Calculated properties

A sheet of 3R-MoS2 (R3m) (2 layers) was studied in r²SCAN+rVV10, where its hole mass (harmonic mean over directions) equals 0.932 m_e.
Within RPBE+D3, Mg3ZnCd2Te6 (P31m, No. 157) is found to have a hole mass (harmonic mean over directions) of 0.317 m_e.
CdPb3O4 (P4mm, No. 99) was studied in r²SCAN+rVV10, where its hole mass (harmonic mean over directions) equals 0.881 m_e.
Within DFT (LDA), a sheet of BiSbS3 (P21/m, No. 11) (1 ML) (remark: doubtful) is found to have a hole mass (harmonic mean over directions) of 0.776 m_e.
Within mBJ, Ba2SnPbO6 (I4/m, No. 87) is found to have a hole mass (harmonic mean over directions) of 1.661 m_e.
Within DFT-PBEsol, Li2PtH4 (I4/mmm) (remark: doubtful) is found to have a hole mass (harmonic mean over directions) of 1.170 m_e.
Hf4Zr2Ni3Pt3Ge6 (Pmm2) was studied in DFT-r2SCAN, where its hole mass (harmonic mean over directions) equals 0.457 m_e and its energy of mixing from Zr2NiPtGe2 and Hf2NiPtGe2 in the P-4m2 structure equals -1.307 meV/atom.
Within PBE+D3(BJ), YTaBr4Cl4 (P2) (remark: doubtful) is found to have a hole mass (harmonic mean over directions) of 1.755 m_e.